Computed values

Cs₄TlI₄Cl in #79, +1.6% uniaxial strain along [100] | DFT (r2SCAN) | computed band gap 4.2 eV
Al₅PBi₂Sb₂ in #160, +1.6% biaxial strain in the (0001) plane | DFT (r2SCAN) | energy relative to the unstrained cell 5.348 meV/atom | mean in-plane stress, positive in tension 1.823 GPa
K2NiF4-type C2S in #139, +2% biaxial strain in the (100) plane, other dimensions held | BEEF-vdW | energy relative to the unstrained cell 8.431 meV/atom | mean in-plane stress, positive in tension 6.208 GPa
AuCu₆Zn in #123 | DFT (PBEsol) | resistivity at 300 K 3 μΩ cm